Computed values

monoclinic PuPtCd2O6 in C2/m, No. 12
functional: r²SCAN+U
Pu 5f orbital occupancy per atom: 4.9
band center ε_5f − E_F of occupied Pu states: -2.03 eV
O 2p orbital occupancy per atom: 4.8
band center ε_2p − E_F of occupied O states: -3.66 eV

tetragonal In3ZrSc4 in I4/mmm, No. 139
functional: r²SCAN
Sc 3d orbital occupancy per atom: 1.8
band center ε_3d − E_F of occupied Sc states: -1.30 eV
Zr 4d orbital occupancy per atom: 3.3
band center ε_4d − E_F of occupied Zr states: -1.00 eV
In 5s orbital occupancy per atom: 1.2
band center ε_5s − E_F of occupied In states: -5.93 eV

orthorhombic GaZnAg4 in Pnma, No. 62
functional: r²SCAN
Ag 4d orbital occupancy per atom: 9.8
band center ε_4d − E_F of occupied Ag states: -5.22 eV
Zn 3d orbital occupancy per atom: 10
band center ε_3d − E_F of occupied Zn states: -7.74 eV
Ga 4s orbital occupancy per atom: 1.4
band center ε_4s − E_F of occupied Ga states: -6.51 eV

HfRu2RhB in P4/mmm
functional: r²SCAN
Hf 5d orbital occupancy per atom: 2.7
band center ε_5d − E_F of occupied Hf states: -2.79 eV
Ru 4d orbital occupancy per atom: 7.3
band center ε_4d − E_F of occupied Ru states: -2.71 eV
Rh 4d orbital occupancy per atom: 8.2
band center ε_4d − E_F of occupied Rh states: -3.37 eV

CaVO3 in P-1
functional: r²SCAN+U
V 3d orbital occupancy per atom: 2.9
occupied V 3d band centre relative to the VBM: -3.51 eV
O 2p orbital occupancy per atom: 5.1
occupied O 2p band centre relative to the VBM: -3.64 eV

tetragonal SnY2Si2 in P4/mbm, No. 127
functional: r²SCAN
Si 3p orbital occupancy per atom: 2.9
band center ε_3p − E_F of occupied Si states: -3.35 eV

monoclinic ZrGe2O6 in C2/c, No. 15
functional: r²SCAN
O 2p orbital occupancy per atom: 5.0
occupied O 2p band centre relative to the VBM: -1.96 eV

monoclinic Ho2CeK2S6 in C2/m, No. 12
functional: r²SCAN+rVV10
S 3p orbital occupancy per atom: 4.8
occupied S 3p band centre relative to the VBM: -1.23 eV

monoclinic Bi2Sc3Se in C2/m, No. 12
functional: r²SCAN+rVV10
Se 4p orbital occupancy per atom: 4.8
band center ε_4p − E_F of occupied Se states: -5.06 eV

hexagonal SnMgBa in P63/mmc, No. 194
functional: r²SCAN
Ba 5p orbital occupancy per atom: 6.0
occupied Ba 5p band centre relative to the VBM: -14.13 eV
Sn 5s orbital occupancy per atom: 1.7
occupied Sn 5s band centre relative to the VBM: -7.03 eV
Sn 5p orbital occupancy per atom: 4.4
occupied Sn 5p band centre relative to the VBM: -1.47 eV

tetragonal GaZn2Au4Sr2 in I4/mmm, No. 139
functional: r²SCAN
Ga 4p orbital occupancy per atom: 3.1
band center ε_4p − E_F of occupied Ga states: -2.92 eV

monoclinic ScAcRb2S4 in P2/m, No. 10
functional: r²SCAN+rVV10
S 3p orbital occupancy per atom: 4.9
occupied S 3p band centre relative to the VBM: -1.35 eV